First-principles data

r2SCAN+rVV10 gives Te-doped monoclinic Hf0.5Zr0.5O2 (P21/c) with 12.5% of cation sites substituted (relaxed lattice parameters and positions (zero stress), one Hf14Zr14Te4O64 SQS, no configurational averaging) a Q_Bader(Te), mean of 2.49 e, a Q_Bader(Hf), mean of 2.72 e, a Q_Bader(Zr), mean of 2.69 e and a Q_Bader(O), mean of -1.34 e. r2SCAN+rVV10 gives Te-doped monoclinic HfO2 (P21/c) with 3.12% of cation sites substituted (relaxed lattice parameters and positions (zero stress), one Hf31TeO64 SQS, no configurational averaging) a Q_Bader(Te), mean of 2.50 e, a Q_Bader(Hf), mean of 2.72 e and a Q_Bader(O), mean of -1.36 e. r2SCAN+rVV10 predicts that Te-doped tetragonal Hf0.5Zr0.5O2 (P42/nmc) with 6.25% of the cation sites substituted (relaxed lattice parameters and positions (zero stress), one Hf15Zr15Te2O64 SQS, no configurational averaging) has a Q_Bader(Te), mean of 2.50 e, a Q_Bader(Hf), mean of 2.73 e, a Q_Bader(Zr), mean of 2.70 e and a Q_Bader(O), mean of -1.35 e. r2SCAN+rVV10 gives antipolar Pbca-ZrO2 with 6.25% of the host cations replaced by tellurium (relaxed lattice parameters and positions (zero stress), one Zr30Te2O64 SQS, no configurational averaging) a Q_Bader(Te), mean of 2.48 e, a Q_Bader(Zr), mean of 2.69 e and a Q_Bader(O), mean of -1.34 e.